Computed values

amorphous SiO2 with 4.1 F per nm², etch step (*O)SiF3 + H2O(g) → *OH + SiF3(OH)(g) (H2O breaking the last Si-O back bond; once the site has reacted with 1 HF), at the Si that starts bonded to F at 1.56, F at 1.57, F at 1.57 and O at 1.61 Å, whose 1.61 Å bond breaks, 1.45 nm² cell
functional: rev-vdW-DF2//r2SCAN+rVV10
remark: not checked against measurements; one patch of a glass that a learned potential made; one site of one small amorphous model; the surface is metastable, as it has a lower form
ΔE_ads prior to reaction (< 0 when bound): -0.27 eV
relative energy of the separated products (separated reactants = 0): 0.09 eV
E(separated products) − E(separated reactants) at the best site found: 0.02 eV
ΔE (separated reactants → adsorbed products): -0.52 eV
E_des of the gaseous product: 0.61 eV

Si(110):H, reaction GeH2(g) + H* → GeH3* (insertion in a surface bond) at a surface Si atom, in-plane supercell area 1.25 nm²
functional: rev-vdW-DF2//r2SCAN+rVV10
remark: not checked against measurements
adsorption energy of the reactant before it reacts (negative values mean binding): -0.82 eV
product energy referenced to the separated reactants: -1.90 eV

Si0.5Ge0.5(100) (2×1) reconstruction with one H on each atom of the dimers, etch step (*Ge)2(*GeH)SiH + HCl(g) → (*Ge)2SiHCl + *GeH2 (HCl breaking the Si-Ge dimer bond), initial Si site coordination: 1 H at 1.49 Å + 3 Ge at 2.38/2.39/2.44 Å, A_cell = 1.22 nm²
functional: RPBE//r2SCAN+rVV10
remark: not checked against measurements; one random arrangement of the alloy
ΔE_ads before reaction (negative if bound): 0.08 eV
energy of reaction, separated reactants to product: -0.34 eV

clean Ge(001)-2×1, strained by +1.5% in its plane, reaction SiH2Cl2(g) → SiH2Cl* + Cl* (dissociative adsorption; the two halves go to facing atoms of two dimer rows) at whichever two nearby dimer atoms give the lowest path (bare Ge and bare Ge), 2.64 nm² cell
functional: RPBE//r2SCAN+rVV10
remark: not checked against measurements
adsorption energy of the reactant before it reacts (negative values mean binding): 0.37 eV
product energy referenced to the separated reactants: -0.40 eV
E(product, best site found) − E(separated reactants): -0.69 eV